crystal, symmetry, functional, remark, formation energy [eV/atom]
AuSr2, "Fm-3m, #225", OFR2, -, -0.5
AuNbTi, "P-3m1, #164", OFR2, -, -0.3
Al3Sc2, "P4/m, #83", DFT-LDA, -, -0.5
AgAsCaO4, "Cmcm, #63", r²SCAN+D3(BJ), -, -1.9
Nb3CoIr2Al6, Cmmm, HSE06 hybrid DFT, -, -0.7
C2TiW, "P31m, #157", MS0, -, 0.1
AlAs3Ga4N2, "R3m, #160", DFT-LDA, doubtful: it includes the strain energy of another functional's geometry, -0.3
Al4NP2Bi, P-4m2, HSE06 hybrid DFT, -, -0.4
FrInTe2, "P63/mmc, #194", rVV10, -, -0.6
Ti5VAl2C4, P-3m1, DFT (PBEsol), -, -0.8
AgMo6Pt, "Pm-3, #200", r2SCAN meta-GGA, -, 0.2
In2LaO6Sc, "R-3, #148", SevenNet-l3i5 (machine-learned potential), -, -2.5